First-principles data

1. vacant Si site near the SiO2/Si(001) interface (structural model 3), 3.3 Å into the Si from interface 2, at a site bonded to 4 Si: r2SCAN (remark: one site in one model; one charge is only metastable; the defect moves or rebonds away from this site; a nearby site is lower; a lower state of another sort isn't counted; includes a wider rearrangement of the stack; the same calculation in HSE06 missed its lab check) Fermi energy relative to the Si VBM at which charge states +1 and 0 are equally stable -0.11 eV
2. O vacancy near the interface in HfO2/SiO2/Si(110), 1.5 Å into the amorphous HfO2 from interface 2, the first interface of SiO2 with HfO2, at a site bonded to 3 Hf: r2SCAN (remark: one site in one model; the same calculation in HSE06 missed its lab check) Fermi energy relative to the Si VBM at which charge states +1 and 0 are equally stable 0.56 eV